First-principles data

With HSE06 on r2SCAN geometries, we obtain for an O atom (bonded to 2 Ga and 2 Zn; 3.54 Å from the defect) at an O vacancy (charge +2; the missing O was bonded to 2 In, 1 Ga and 1 Zn; nearest metals In at 2.3 Å, Zn at 2.4 Å, In at 2.5 Å, Ga at 2.8 Å and Zn at 3.3 Å) in glassy InGaZnO$_4$ (remark: such values missed their lab check; a learned potential made the glass) a quadrupole coupling C_Q of ¹⁷O of 4.25 MHz. Calculations on the reaction CH3C(CH)CHC(C)CH2* → CH3C(C)CHC(C)CH2* + H* on Ru(10-15) with r2SCAN+rVV10//rev-vdW-DF2 (remark: the same calculation in rev-vdW-DF2 missed its lab check) yield an activation barrier from the adsorbed reactant of 0.63 eV. Calculations on gaseous Ga(SiMe3)Cl2 (name: dichloro(trimethylsilyl)gallium) with binary-encounter-Bethe (BEB) theory on Hartree-Fock orbitals with an ωB97M-V threshold (remark: not checked against measurements) yield a peak total electron-impact ionization cross section of 20.4 Å² and an electron energy at the peak of the ionization cross section of 72 eV. Calculations on w-GaN with 6.25% Si and 2.08% compensating vacancies on the cation sublattice (stress-free, one quasi-random Ga44Si3N48 cell, single domain) with r2SCAN+rVV10 (remark: not checked against measurements) yield an elastic constant C11 of 357 GPa, an elastic constant C12 of 132 GPa, an elastic constant C13 of 95 GPa, an elastic constant C33 of 394 GPa and an elastic constant C44 of 96 GPa. Calculations on the surface reaction Si(CH$_3$)$_3$(OC(CH$_3$)(CHC(CH$_3$)(O)))(ads) → acac(ads) + Si(CH$_3$)$_3$(ads) on Mo(110) (acac: acetylacetonate) with rev-vdW-DF2 (remark: this method missed its lab check; it probably has a faster way to split) yield an activation barrier from the adsorbed reactant of 0.63 eV and an energy of the transition state relative to the gas-phase reactant of -2.74 eV. With hybrid DFT (HSE06), we obtain for Vac$_{\mathrm{O}}$-N$_{\mathrm{O}}$ in alpha-Al$_2$O$_3$ (charge +2, spin 1/2, about C1 symmetry, nucleus: Al with 4 O at 1.80 to 1.92 Å and 1 N at 1.92 Å, 1.92 Å from the atom with the most spin) (remark: the isotropic part lacks core polarization) an isotropic ²⁷Al hyperfine coupling a of -19.9 MHz and an axial ²⁷Al hyperfine coupling b (A∥ = a + 2b) of 1.29 MHz. Calculations on the N$_{\mathrm{i}}$ defect in β-Si$_3$N$_4$ [P6$_3$/m] (net spin 1 μB at charge 0 and 0 μB at charge -1, in a metastable form at charge -1) with hybrid DFT (HSE06) (remark: such values missed their lab check) yield a relaxation energy (charge 0, from the geometry of charge -1) of 0.99 eV, a Huang Rhys factor (charge 0, from the geometry of charge -1) of 12, an effective phonon energy (charge 0, along the 0/-1 configuration coordinate) of 75 meV, a relaxation energy (charge -1, from the geometry of charge 0) of 0.97 eV, a Huang Rhys factor (charge -1, from the geometry of charge 0) of 12 and an effective phonon energy (charge -1, along the 0/-1 configuration coordinate) of 72 meV. Calculations on zincblende Al$_{0.83}$Sc$_{0.17}$N with 16.7% Lu cation substitution (stress-free, one quasi-random Al32Sc8Lu8N48 cell) with DFT (r2SCAN) (remark: not checked against measurements) yield a lattice constant a of 4.576 Å. Calculations on B–H bond cleavage in adsorbed BH on Cu(111), leaving B* and H* with rev-vdW-DF2 (remark: not checked against measurements) yield a reaction energy (each species adsorbed separately) of 0.96 eV. With RPBE on rescaled rev-vdW-DF2 geometries, we obtain for a substitutional Mo atom in the top layer of W(100) (remark: the same calculation in rev-vdW-DF2 missed its lab check on pure metals) a substitution energy (Mo taken from solid Mo, W returned to solid W) of -0.41 eV and a segregation energy (from the like site 4.6 Å deep, negative if this site is favored) of -0.37 eV. With r2SCAN with HSE06 band edges, we obtain for the Cu$_{\mathrm{Si}}$ defect in 4H-SiC (on the 2b site with 4 C neighbours at a mean 1.89 Å, with the pure elements as reservoirs) (remark: not checked against measurements) a formation energy with Fermi level in mid gap of 5.18 eV and a most stable charge with Fermi level in mid gap of -1 e. Calculations on a free-standing HfO$_2$ slab (parent phase: monoclinic P21/c, orientation: ($\bar{1}$01), cation layers: 8) (with 1 × (O replaced by NH) on each face per 35 Å² cell) with r2SCAN+rVV10 (remark: the same calculation in HSE06 missed its lab check; sensitive to the arrangement of H; the k-mesh can miss a band edge) yield an ionisation energy (from the bulk band edge, mean of both faces) of 6.41 eV.